Simulation summary

compound & case & theory & remark & ¹⁷O quadrupolar coupling constant C_Q [MHz] & EFG tensor asymmetry \\
\hline
underdense amorphous InGaZnO4 of density 5.53 g/cm³ & O atom (bonded to 1 In, 1 Ga and 1 Zn; 3.46 Å from the defect) at an O vacancy (charge +2; the missing O was bonded to 1 In, 2 Ga and 1 Zn; nearest metals Ga at 2.1 Å, Ga at 2.2 Å, In at 2.5 Å, Zn at 2.8 Å and Ga at 3.7 Å) & r²SCAN & such values missed their lab check; a learned potential made the glass & 4.86 & 0.56 \\